Computed values

Cl on O's site in amorphous InGaZnO4 of low density (4.75 g/cm³), at an O site originally bonded to Ga at 1.80 Å, Zn at 1.91 Å, Zn at 2.10 Å, Fermi level at the conduction band minimum, against ½Cl2 and ½O2 by HSE06 (relaxed in HSE06) (remark: a learned potential made the glass; not checked against measurements; one site in one model) => energy required to form the defect in charge state +1 1.23 eV, energy required to form the defect in charge state -1 1.96 eV
RuO(tmm) adsorbed on Ru(10-11), tmm: trimethylenemethane by optB88-vdW//rev-vdW-DF2 (remark: the same calculation in rev-vdW-DF2 missed its lab check) => formation energy relative to Ru(s), CH$_{4}$(g), H$_{2}$O(g) and H$_{2}$(g) 2.32 eV
Al(CH$_{3}$) adsorbed on the Mo (110) facet by RPBE//rev-vdW-DF2 (remark: the same calculation in rev-vdW-DF2 missed its lab check) => ΔE$_{f}$ (vs. Al(s), CH$_{4}$(g), H$_{2}$(g)) -0.35 eV